Task: estimate the RPBE result for Mg substituting for Al at the Σ5 (310)[001] symmetric tilt grain boundary in RhAl with the CsCl structure (0.84 nm² per solute atom) (remark: not checked against measurements).
Answer: E$_{seg}$ at the most stable segregation site, relative to a substitutional site in bulk RhAl (negative if bound) -0.10 eV